Simulation summary

compound, space group, case, theory, remark, result
orthorhombic Ga3Al2P5, Imm2, "(010) surface, d_slab = 9.6 Å", mBEEF, doubtful: it includes the strain energy of another functional's geometry, surface energy 0.82 J/m²
orthorhombic KPO2F2, Pnma, -, DD-r2SCANH, -, computed widest gap near the Fermi level 10.80 eV; computed gap between filled and empty levels 10.80 eV
tetragonal La2Sc2Ge2N, I4/mmm, "neutral vacancy on the scandium sublattice, 35-atom cell, μ_i = μ_i(pure element)", r2SCAN+SOC, doubtful: it includes the strain energy of another functional's geometry, defect formation energy 2.56 eV
tetragonal Mg2CdZnO4, P4/mmm, "neutral vacancy on the oxygen sublattice (next to 1 Cd, 3 Mg and 2 Zn), 32-atom cell, μ_i = μ_i(pure element)", hybrid DFT (HSE06), doubtful: it includes the strain energy of another functional's geometry, defect formation energy 4.61 eV
Mg2STe, R3m, "(11-20) surface, 10.6 Å film", r2SCAN+D4+SOC, -, electron affinity 2.98 eV
Sc2Ni3Sn2, R3m, -, hybrid DFT (HSE06), -, density of states within about 0.4 eV of the Fermi level 0.520 states/eV per atom
Chevrel-phase YMo6S8, -, -, DFT-PBEsol, -, density of states within about 0.4 eV of the Fermi level 0.366 states/eV per atom
monoclinic Li2Ta3N5, C2/m, "(001) surface, d_slab = 9.6 Å", PET-MAD-S 1.6 (machine-learned potential), doubtful: the cell's symmetry or starting geometry may have kept it from a lower structure, surface energy 2.08 J/m²